First-principles data

Task: estimate the r²SCAN+rVV10 result for orthorhombic CrAl₂ (space group Cmcm).
Answer: electronic density of states near the Fermi level (within about 0.4 eV) 0.316 states/eV per atom and highest spin moment of any atom 2.401 μ_B

Q: What does HSE06 give for Ru_Zr× in tetragonal ZrRuPdGa (space group I4̄m2) (periodic cell with 32 atoms)?
A: The electronic density of states near the Fermi level (within about 0.4 eV) is 0.309 states/eV per atom.